First-principles data

amorphous In-Ga-Zn oxide (In:Ga:Zn = 3:2:1), 36 In atoms, defect-free, quenched sample 8 / LAK on r²SCAN geometries (remark: such values missed their lab check, which had only other elements; a learned potential made the glass) / mean size of the quadrupole coupling C_Q of ¹¹⁵In (over all) 219 MHz / mean size of the quadrupole coupling C_Q of ¹¹⁵In (over the 14 bonded to 5 O) 223 MHz / mean size of the quadrupole coupling C_Q of ¹¹⁵In (over the 21 bonded to 6 O) 205 MHz
amorphous In-Zn mixed oxide with a molar In-to-Zn ratio of 1:2, 24 In atoms, pristine structure from quench run 5 / LAK on r²SCAN geometries (remark: such values missed their lab check, which had only other elements; a learned potential made the glass) / mean size of the quadrupole coupling C_Q of ¹¹⁵In (over all) 186 MHz / mean size of the quadrupole coupling C_Q of ¹¹⁵In (over the 3 bonded to 4 O) 205 MHz / mean size of the quadrupole coupling C_Q of ¹¹⁵In (over the 7 bonded to 5 O) 227 MHz / mean size of the quadrupole coupling C_Q of ¹¹⁵In (over the 14 bonded to 6 O) 162 MHz